First-principles data

At the GW (G0W0@HSE06) level, Mg4SSe2Te [Aem2] shows a strong optical absorption onset E_onset at 10 μm⁻¹ of 5.194 eV, a power reflection coefficient at 589 nm of 12.73 %, a refractive index at 589 nm of 2.110, an optical extinction coefficient at a wavelength of 589 nm of 0.000, a refractive index at 193 nm of 3.237 and an optical extinction coefficient at a wavelength of 193 nm of 1.356.
According to r²SCAN, cadmium diarsenide [I4122, No. 98] ((110) biaxial strain, ε = +1%) has a strong optical absorption onset E_onset at 10 μm⁻¹ of 1.806 eV, a power reflection coefficient at 589 nm of 43.45 %, a refractive index at 589 nm of 4.672, an optical extinction coefficient at a wavelength of 589 nm of 0.938, a refractive index at 193 nm of 1.228 and an optical extinction coefficient at a wavelength of 193 nm of 2.216.